underdense amorphous InGaZnO4 of density 5.24 g/cm³, In atom (bonded to 6 O; 3.02 Å from the defect) at an O vacancy holding two H (charge +2; as one H on metal and a hydroxyl; the missing O was bonded to 2 Ga and 1 Zn; nearest metals Ga at 1.9 Å, Ga at 1.9 Å, Zn at 2.6 Å, In at 3.6 Å and Ga at 3.8 Å); LAK on r2SCAN geometries (remark: such values missed their lab check, which had only other elements; a learned potential made the glass); ¹¹⁵In nuclear quadrupole coupling constant (C_Q): -282 MHz